Calculated properties

[CCSD(T) with measured sublimation enthalpies] reaction Ir(C2H4)2(acac)(g) + 14 HCOOH(g) → Ir(s) + 23 CO(g) + 29/2 H2(g) + 7 H2O(g), acac: acetylacetonate: reaction enthalpy ΔH at T = 298 K = 12.96 eV
[ωB97M(2) with measured sublimation enthalpies] reaction Ru(acac)3(g) + BH3(g) → Ru(s) + BH2OC(CH3)(CHC(CH3)(O))(g) + 1/5 CHCCHCO(g) + 2.433 CH3CHCH2(g) + 19/10 CO2(g), acac: acetylacetonate (remark: the same calculation in ωB97M-V missed its lab check): reaction enthalpy ΔH at T = 298 K = -1.37 eV
[ωB97M-V with measured sublimation enthalpies and rev-vdW-DF2's formation energy of the solid] deposition of MoSi2(s) from MoCl4(g) and 8 SiH2I2(g), releasing 4 SiI4(g), 2 SiCl2(g) and 8 H2(g) (remark: this method missed its lab check): reaction enthalpy ΔH at T = 298 K = -2.35 eV